First-principles data

Formula & Space group & System & Theory & Result \\
\hline
NbMn2 & P63/mmc & - & r²SCAN, from the optical spectrum & plasma energy of the free electrons 1.97 eV \\
rocksalt-derived NbMg$_{2}$N$_{3}$ & C2/m & - & DFT-r2SCAN & mean electron mass 0.45 m_e \\
GaMg$_{2}$AgSe$_{4}$ & I$\bar{4}$2m & gap: G0W0, wavelength: 532, pitch: 239, height: 266 & Meep, on r²SCAN with the gap of G0W0@r²SCAN & efficiency of a flat lens's zone at 532 nm 52 % \\
LaGeH & Pnma & - & DFT-r2SCAN & net moment 0.0 μB/atom \\
Pb3CdSe4 & R-3m & temperature: 600, bands: hse06, doping: 19 & r²SCAN's bands fitted to HSE06's (with spin-orbit coupling) & band gap of the bands used, in HSE06 with spin-orbit coupling, negative for an overlap 0.43 eV \\
Ni$_{2}$Mg$_{3}$Sc$_{2}$ & Cmmm & (111) slab, nonmagnetic calculation & DFT-r2SCAN & work function 3.8 eV \\
Na3B3As2O9 & P21/c & - & r²SCANh & static permittivity 16 \\
CdGdCsSe$_{3}$ & Cmcm & - & r²SCAN with the gap of HSE06, with independent particles & film's extinction coefficient k at 193 nm 1.54; film's refractive index n at 193 nm 2.12 \\